Calculated properties

K2CeCuCl8 (P-1) by r2SCAN+U+rVV10 => occupation n_3p per K atom 6.0, barycentre of the filled part of the K 3p band referenced to the valence band edge E_v -11.27 eV, occupation n_5d per Ce atom 1.9, occupation n_4f per Ce atom 1.0, barycentre of the filled part of the Ce 4f band referenced to the valence band edge E_v -1.18 eV, occupation n_3d per Cu atom 9.3
CsCuHfS3 (Cmcm) by r²SCAN => occupation n_5p per Cs atom 6.0, barycentre of the filled part of the Cs 5p band referenced to the valence band edge E_v -8.90 eV, occupation n_3d per Cu atom 9.7, barycentre of the filled part of the Cu 3d band referenced to the valence band edge E_v -2.36 eV, occupation n_5d per Hf atom 2.7, occupation n_3p per S atom 4.9
YNiGa2 (Cmcm) by r²SCAN => occupation n_4p per Ga atom 2.3, DOS-weighted average of E − E_F over occupied Ga 4p states -2.93 eV
Ba3Sc2H2O5 (I4/mmm) by r²SCAN => occupation n_1s per H atom 1.6, barycentre of the filled part of the H 1s band referenced to the valence band edge E_v -0.98 eV
Sr9In3O2 (P-3m1) by r²SCAN => occupation n_5s per In atom 1.6, DOS-weighted average of E − E_F over occupied In 5s states -4.91 eV, occupation n_5p per In atom 3.6, DOS-weighted average of E − E_F over occupied In 5p states -0.80 eV, occupation n_2p per O atom 5.4, DOS-weighted average of E − E_F over occupied O 2p states -4.52 eV
CrCo2ZnN (P4/mmm) by r²SCAN => occupation n_3d per Cr atom 5.1, DOS-weighted average of E − E_F over occupied Cr 3d states -2.52 eV, occupation n_3d per Co atom 7.8, DOS-weighted average of E − E_F over occupied Co 3d states -2.13 eV, occupation n_3d per Zn atom 10, DOS-weighted average of E − E_F over occupied Zn 3d states -7.45 eV
Ti12Sn3Bi (Pmmm) by r²SCAN => occupation n_3d per Ti atom 3.0, DOS-weighted average of E − E_F over occupied Ti 3d states -1.39 eV, occupation n_5s per Sn atom 1.4, DOS-weighted average of E − E_F over occupied Sn 5s states -8.39 eV, occupation n_5p per Sn atom 3.4, DOS-weighted average of E − E_F over occupied Sn 5p states -3.10 eV
Cu2Mn3Cr(PO4)6 (P1) by r2SCAN+U => occupation n_3d per Cu atom 9.1, barycentre of the filled part of the Cu 3d band referenced to the valence band edge E_v -4.42 eV, occupation n_3d per Mn atom 4.8, barycentre of the filled part of the Mn 3d band referenced to the valence band edge E_v -4.72 eV, occupation n_3d per Cr atom 4.0, barycentre of the filled part of the Cr 3d band referenced to the valence band edge E_v -2.39 eV
Pr2Sn2O7 (Fd-3m) by r²SCAN => occupation n_2p per O atom 5.0, barycentre of the filled part of the O 2p band referenced to the valence band edge E_v -1.77 eV
Cs2NpTe3 (Cmcm) by r2SCAN+rVV10 => occupation n_5p per Cs atom 6.0, barycentre of the filled part of the Cs 5p band referenced to the valence band edge E_v -8.71 eV, occupation n_6d per Np atom 2.2, occupation n_5f per Np atom 4.1, barycentre of the filled part of the Np 5f band referenced to the valence band edge E_v -0.58 eV, occupation n_5s per Te atom 1.8
Sc3Sn2 (P4/mbm) by r²SCAN => occupation n_3d per Sc atom 1.8, DOS-weighted average of E − E_F over occupied Sc 3d states -1.30 eV, occupation n_5s per Sn atom 1.4, DOS-weighted average of E − E_F over occupied Sn 5s states -7.70 eV, occupation n_5p per Sn atom 3.3, DOS-weighted average of E − E_F over occupied Sn 5p states -2.44 eV
Ag3ReBr8 (C222) by r2SCAN+rVV10 => occupation n_4d per Ag atom 9.8, DOS-weighted average of E − E_F over occupied Ag 4d states -2.84 eV, occupation n_5d per Re atom 5.2, DOS-weighted average of E − E_F over occupied Re 5d states -3.29 eV, occupation n_4p per Br atom 5.4, DOS-weighted average of E − E_F over occupied Br 4p states -2.78 eV
Cu4TiS4 (I-42m) by r²SCAN => occupation n_3d per Cu atom 9.7, barycentre of the filled part of the Cu 3d band referenced to the valence band edge E_v -2.05 eV, occupation n_3d per Ti atom 3.0, barycentre of the filled part of the Ti 3d band referenced to the valence band edge E_v -2.88 eV, occupation n_3p per S atom 4.8, barycentre of the filled part of the S 3p band referenced to the valence band edge E_v -4.04 eV
La4Mg3Co (P4/mmm) by r²SCAN => occupation n_5d per La atom 2.7, DOS-weighted average of E − E_F over occupied La 5d states -1.29 eV, occupation n_4f per La atom 0.1, DOS-weighted average of E − E_F over occupied La 4f states -0.83 eV, occupation n_3d per Co atom 7.7, DOS-weighted average of E − E_F over occupied Co 3d states -1.96 eV
K2PuSnS4 (P2/m) by r2SCAN+rVV10 => occupation n_3p per K atom 6.0, barycentre of the filled part of the K 3p band referenced to the valence band edge E_v -13.96 eV, occupation n_6d per Pu atom 2.3, occupation n_5f per Pu atom 5.1, barycentre of the filled part of the Pu 5f band referenced to the valence band edge E_v -1.55 eV, occupation n_5s per Sn atom 1.8
MnU2N3 (Immm) by r²SCAN => occupation n_2p per N atom 3.9, DOS-weighted average of E − E_F over occupied N 2p states -4.38 eV
Ba3CrSb2O9 (P-3m1) by r2SCAN+U => occupation n_5p per Sb atom 1.1, DOS-weighted average of E − E_F over occupied Sb 5p states -6.95 eV, occupation n_2p per O atom 5.1, DOS-weighted average of E − E_F over occupied O 2p states -4.45 eV
TiCrGe (I4/mmm) by r²SCAN => occupation n_3d per Ti atom 3.0, DOS-weighted average of E − E_F over occupied Ti 3d states -1.77 eV, occupation n_3d per Cr atom 5.0, DOS-weighted average of E − E_F over occupied Cr 3d states -2.42 eV, occupation n_4s per Ge atom 1.4, DOS-weighted average of E − E_F over occupied Ge 4s states -9.46 eV
LiSeH·H2O (C2/m) by r2SCAN+rVV10 => occupation n_2p per O atom 5.0, barycentre of the filled part of the O 2p band referenced to the valence band edge E_v -5.37 eV, occupation n_1s per H atom 0.5, barycentre of the filled part of the H 1s band referenced to the valence band edge E_v -6.16 eV, occupation n_4p per Se atom 4.8, barycentre of the filled part of the Se 4p band referenced to the valence band edge E_v -1.21 eV
Tl2InPaS5 (Cmc21) by r2SCAN+rVV10 => occupation n_6d per Pa atom 2.7, occupation n_5f per Pa atom 1.6, barycentre of the filled part of the Pa 5f band referenced to the valence band edge E_v -2.13 eV, occupation n_3p per S atom 4.5, barycentre of the filled part of the S 3p band referenced to the valence band edge E_v -2.67 eV
Rb2PbNb2O7 (Imm2) by r²SCAN => occupation n_4p per Rb atom 6.0, barycentre of the filled part of the Rb 4p band referenced to the valence band edge E_v -9.42 eV, occupation n_6s per Pb atom 1.8, barycentre of the filled part of the Pb 6s band referenced to the valence band edge E_v -5.00 eV, occupation n_6p per Pb atom 0.9, barycentre of the filled part of the Pb 6p band referenced to the valence band edge E_v -2.89 eV
HfRuIrIn (F-43m) by r²SCAN => occupation n_5s per In atom 1.0, DOS-weighted average of E − E_F over occupied In 5s states -7.32 eV, occupation n_5p per In atom 2.2, DOS-weighted average of E − E_F over occupied In 5p states -4.18 eV
Sr2Rh4BiAs3 (P-4m2) by r²SCAN => occupation n_4d per Rh atom 8.5, DOS-weighted average of E − E_F over occupied Rh 4d states -2.58 eV, occupation n_6s per Bi atom 1.7, DOS-weighted average of E − E_F over occupied Bi 6s states -11.59 eV, occupation n_6p per Bi atom 3.2, DOS-weighted average of E − E_F over occupied Bi 6p states -3.84 eV
V4Mo3Ir (P4/mmm) by r²SCAN => occupation n_3d per V atom 3.8, DOS-weighted average of E − E_F over occupied V 3d states -2.14 eV, occupation n_4d per Mo atom 5.4, DOS-weighted average of E − E_F over occupied Mo 4d states -2.47 eV, occupation n_5d per Ir atom 7.8, DOS-weighted average of E − E_F over occupied Ir 5d states -4.04 eV